NH4Fe(SO4)2·2H2O (P1) was studied in r2SCAN+U+rVV10, where its mean Fe spin magnetic moment including the spin polarization it induces equals 5 μB.
rhombohedral TlMn(PO4)2 (No. 148) was studied in r²SCAN, where its mean Mn spin magnetic moment including the spin polarization it induces equals 2.64 μB.
Within r2SCAN+rVV10, tetragonal Rb2TcIBr5 (No. 107) is found to have a mean Tc spin magnetic moment including the spin polarization it induces of 3 μB.
Within r2SCAN+U, β-AgCuPO4 is found to have a mean Cu spin magnetic moment including the spin polarization it induces of 1 μB.
LaMnInSe3 (Pnma) was studied in r²SCAN, where its mean Mn spin magnetic moment including the spin polarization it induces equals 4.89 μB.
orthorhombic VAl (No. 65) was studied in r²SCAN (remark: With all its spins parallel, the crystal lies 58 meV per spin above this order in r2SCAN, which is far less than in the model. So its spins don't follow the model, and none of these values can be relied on), where its mean V spin magnetic moment including the spin polarization it induces equals 1.6 μB.
Within r²SCAN, AgSO4 (Pnma) is found to have a mean Ag spin magnetic moment including the spin polarization it induces of 0.80 μB.
trigonal CaAgMnCl6 (No. 163) was studied in r²SCAN, where its mean Mn spin magnetic moment including the spin polarization it induces equals 3.99 μB.
YVF5 (C2/c) was studied in r2SCAN+U, where its mean V spin magnetic moment including the spin polarization it induces equals 3 μB.
Within r²SCAN, Sc2VPt9 (P4/mmm) is found to have a mean V spin magnetic moment including the spin polarization it induces of 0.95 μB.
cubic ZrNi4Rh (No. 216) was studied in r²SCAN, where its mean Ni spin magnetic moment including the spin polarization it induces equals 0.38 μB and its mean Rh spin magnetic moment including the spin polarization it induces equals 0.42 μB.
Within r2SCAN+rVV10, tetragonal K2MnGeTe4 (No. 121) is found to have a mean Mn spin magnetic moment including the spin polarization it induces of 5 μB.
Within r2SCAN+U, monoclinic Ba3MgMo2O9 (No. 5) (remark: Some of its fitted couplings may be false, so none of these values can be relied on) is found to have a mean Mo spin magnetic moment including the spin polarization it induces of 1 μB.
Within r²SCAN, florenskyite (TiFeP) is found to have a mean Fe spin magnetic moment including the spin polarization it induces of 1.79 μB.
rhombohedral Mg2Al3MoS8 (No. 166) was studied in r²SCAN, where its mean Mo spin magnetic moment including the spin polarization it induces equals 3 μB.
NiRu4Ir5 (P4/mmm) was studied in r²SCAN, where its mean Ni spin magnetic moment including the spin polarization it induces equals 0.44 μB.
Within r²SCAN, tetragonal WCoNi2 (No. 119) is found to have a mean Co spin magnetic moment including the spin polarization it induces of 0.63 μB.
Within r²SCAN, Sr3ScV2O9 (P-3m1) is found to have a mean V spin magnetic moment including the spin polarization it induces of 0.50 μB.
Within r2SCAN+U+rVV10, KMnBr2F (P4/mmm) is found to have a mean Mn spin magnetic moment including the spin polarization it induces of 5 μB.
Sm3NiAlS7 (P63) was studied in r²SCAN, where its mean Ni spin magnetic moment including the spin polarization it induces equals 1.92 μB.
orthorhombic Li2MnBr4 (No. 65) was studied in r2SCAN+U, where its mean Mn spin magnetic moment including the spin polarization it induces equals 5 μB.
Within r2SCAN+U, monoclinic FeV2O6 (No. 15) is found to have a mean Fe spin magnetic moment including the spin polarization it induces of 4 μB.
Within r2SCAN+U, monoclinic K3VF6 (No. 12) is found to have a mean V spin magnetic moment including the spin polarization it induces of 2 μB.
monoclinic NiNb2O6 (No. 12) was studied in r2SCAN+U (remark: Some of its fitted couplings may be false, so none of these values can be relied on), where its mean Ni spin magnetic moment including the spin polarization it induces equals 2 μB.